We ran r2SCAN meta-GGA on the (211) surface plane of B2 NiGa (Pm-3m) (spin-restricted) and found that its surface energy is 1.38 J/m2. When the (10-1) surface plane of monoclinic BiSCl (bismuth sulfide chloride) (P21/m) is calculated with r2SCAN+rVV10, the surface energy is 0.22 J/m2. We ran r2SCAN meta-GGA on the (10-11) surface plane of Chevrel-phase TlMo6S8 and found that its surface energy is 0.36 J/m2. When the (101) surface of Pt5SbP (P4/mmm) is calculated with r2SCAN meta-GGA, the surface energy is 0.73 J/m2. We ran r2SCAN meta-GGA on the (001) surface plane of tetragonal BaIrGa (P4/nmm) and found that its surface energy is 0.21 J/m2. We ran r2SCAN meta-GGA on the (001) surface plane of orthorhombic CaLaPtGe (Amm2) and found that its surface energy is 0.72 J/m2. When the (101) surface plane of orthorhombic BaNiAs (Pnma) (spin-restricted) is calculated with r2SCAN meta-GGA, the surface energy is 0.69 J/m2. We ran DFT (PBE) on the (10-10) surface of BaAg5 (P6/mmm) and found that its surface energy is 0.59 J/m2. We ran r2SCAN meta-GGA on the (101) surface plane of orthorhombic BaLaNi2C4 (Amm2) (spin-restricted) and found that its surface energy is 0.97 J/m2. When the (211) surface of B2 RuGa (Pm-3m) is calculated with r2SCAN meta-GGA, the surface energy is 2.16 J/m2. When the (10-10) surface plane of hexagonal PdPtSi3 (P63mc) is calculated with r2SCAN meta-GGA, the surface energy is 1.10 J/m2. We ran r2SCAN meta-GGA on the (110) surface plane of orthorhombic Dy3Ag4Ge4 (Immm) and found that its surface energy is 1.28 J/m2.